Simulation summary

At the GGA-PBEsol level, the Mg4AgGa5 (101) surface [P4/mmm] (8.9 Å film) (remark: doubtful) shows a surface energy of 0.88 J/m2.
At the r²SCAN level, the (100) surface of Sr4Bi2O [I4mm] (7.5 Å film) shows a surface energy of 0.81 J/m2.
According to GGA-PBEsol, the MgHg2S3 (100) surface [Cmc21] (12.3 Å film) has a surface energy of 0.23 J/m2.
At the r²SCAN+rVV10 level, the CsCrSe2 (11-20) surface [R-3m] (7.7 Å film) (remark: doubtful: it includes the strain energy of another functional's geometry) shows a surface energy of 0.52 J/m2.
At the MACE-MPA-0 (machine-learned potential) level, the Al2GaPAs2 (010) surface [Imm2] (17.8 Å film) shows a surface energy of 0.65 J/m2.
According to HISS, the Au5Cu (110) surface [P4/mmm] (6.1 Å film) (remark: doubtful: it includes the strain energy of another functional's geometry) has a surface energy of 1.08 J/m2.
At the mBEEF level, the AgCuAl3 (110) surface [I4mm] (4.0 Å film) (remark: doubtful: it includes the strain energy of another functional's geometry) shows a surface energy of 1.18 J/m2.
According to GGA-PBEsol, the (110) surface of Sc5Pd4Zn [P4/mmm] (6.9 Å film) has a surface energy of 1.37 J/m2.
According to PET-MAD-S 1.6 (machine-learned potential), the Hf4NbC2N3 (010) surface [Cm] (9.0 Å film) has a surface energy of 1.57 J/m2.
According to HSE03, the Ba3Mg2 (101) surface [P4/mmm] (16.8 Å film) (remark: doubtful: it includes the strain energy of another functional's geometry) has a surface energy of 0.45 J/m2.
According to PET-MAD-S 1.6 (machine-learned potential), the Y3C2 (11-20) surface [P-3m1] (7.2 Å film) has a surface energy of 1.51 J/m2.
At the GGA-PBEsol level, the KCO2H (100) surface [Cmcm] (8.8 Å film) shows a surface energy of 0.26 J/m2.
At the r²SCAN level, the GaAl3As2Sb2 (11-20) surface [P3m1] (8.3 Å film) shows a surface energy of 0.54 J/m2.
According to MACE-MPA-0 (machine-learned potential), the Mg7Zn2Al2 (010) surface [C2/m] (8.2 Å film) has a surface energy of 0.74 J/m2.
At the r²SCAN+rVV10 level, the (11-20) surface of PdPbF6 [R-3m] (11.0 Å film) shows a surface energy of 0.35 J/m2.
According to MACE-MPA-0 (machine-learned potential), the Y3Ni2CuAl3 (10-10) surface [P-62m] (6.0 Å film) has a surface energy of 1.34 J/m2.